- hexagonal intermetallic Al3Y (No. 194), vacancy–carbon complex (V_{Al}–C_{i}): PBEsol + defect scattering theory (remark: not checked against measurements; probably only metastable against splitting into two defects; another form has nearly the same energy) orientationally averaged specific residual resistivity (dilute limit) 33.6 μΩ cm per at.%
- partially F-terminated AlN(0001) (three F to every four top Al atoms), surface Al atom (bonded to 3 N, and to S of the adsorbate; 1.8 Å below the adsorbate-free surface's top heavy atom) beside intact adsorbed EtSH, surface coverage 1.00 nm⁻²: r2SCAN on r2SCAN+rVV10 geometries (remark: the slab has an unscreened polarization field; a bond of the surface opens) ground-state partial charge on Al from Bader analysis 2.37 e, Bader charge on Al in the core-hole state, including the charge of the hole 2.52 e
- initially clean α-Al2O3(0001) after substitution of O by 2 Cl (2.9 nm⁻²), recoil ejection of AlCl from the surface, kick along the outward normal to the group fragment of 1 Al and 1 Cl as a whole, which has 2 Al-O and 2 Al-Cl bonds to the surface and whose Al lies 1.64 Å below the highest atom, 1.37 nm² cell at 0 K: r2SCAN+rVV10 on r2SCAN geometries (remark: not checked against measurements) frozen-atom removal energy (to take neutral fragment of 1 Al and 1 Cl far away with every atom frozen) 10.44 eV
- the reaction SiCl4* → SiCl3* + Cl* on Si-terminated NiSi2(111) precovered with 3.5 CH3 per nm², 1.15 nm² cell: r2SCAN+rVV10//rev-vdW-DF2 (remark: the same calculation in rev-vdW-DF2 missed its lab check on clean surfaces' barriers; the saddle is mainly another motion than the bond's breaking) activation barrier relative to the adsorbed reactant 1.11 eV, reverse activation energy relative to the separately adsorbed products 1.97 eV, ETS − E(gas-phase reactant) 0.67 eV, transition-state destabilization relative to the clean surface, both energies referenced to the gas (positive = less stable) 0.30 eV
- Rh(hfac)(CO)2 + HCl → RhH(hfac)Cl(CO)2 (gas phase, oxidative addition), hfac: hexafluoroacetylacetonate: r2SCAN-D4//ωB97X-D3(BJ) (remark: the same calculation in ωB97M-V missed its lab check on activation energies) activation enthalpy ΔH‡ at 298 K for the singlet pathway from isolated reactants 65.6 kJ/mol
- N vacancy with added H and F near the interface of Al2O3 on GaN(0001), 1.5 Å from the Al2O3/Ga-face GaN(0001) interface (interface 1), on the GaN side: DFT-HSE06 (remark: one site in one model; the defect moves or rebonds away from this site; includes a wider rearrangement of the stack; a lower state of another sort isn't counted; its depth differs with its charge; not checked against measurements) E_bind (free H and F atom reference, >0 = bound), q = +3 in both initial and final states 6.49 eV, binding energy (positive if bound) relative to a free H atom and a free F atom (Fermi level at the VBM of GaN) 6.49 eV
- O vacancy with 2 La in place of 2 Hf beside it near the interface of amorphous HfO2 on monolayer WS2, 1.1 Å into the a-HfO2 from interface 1: HISS (remark: one site in one model; shallow levels aren't counted; a nearby site is lower; a lower state of another sort isn't counted) energetically favored charge state with EF at the top of the valence band of monolayer WS2 2 e, stable charge state with the Fermi level at the conduction band minimum of monolayer WS2 0.00 e
- amorphous In-Ga-Zn oxide (In:Ga:Zn = 1:4:1), In atom (with a share of the trapped electrons; neighbours O at 2.15, 2.18, 2.22 and 2.24 Å; nearest metal Zn at 2.84 Å; 1.71 Å from the defect) at an O vacancy (charge 0; the missing O was bonded to 1 In, 1 Ga and 2 Zn; nearest metals Zn at 1.7 Å, In at 1.7 Å, Zn at 1.8 Å, Ga at 2.4 Å and Ga at 3.6 Å): DFT-r2SCAN (remark: not checked against measurements; a learned potential made the glass; with the core hole its sign may differ) In 1s binding energy shift in the initial-state approximation, relative to the In mean in the pristine film 0.32 eV, initial-state In 1s core-level shift (CLS) from the same atom's binding energy in the pristine structure 0.18 eV